1. ordered Ba₀.₂₅Sr₀.₇₅O [Cmmm]: MACE-MPA-0 (machine-learned potential) heat of formation -2.77 eV per atom
2. SnHg2ZnTe4 [R3m]: PBEsol heat of formation -0.13 eV per atom
3. Pt₂GaSn [Fdd2]: r²SCAN heat of formation -0.64 eV per atom
4. Cu₅PO₄Te [P4/nmm]: HSE06 heat of formation -0.97 eV per atom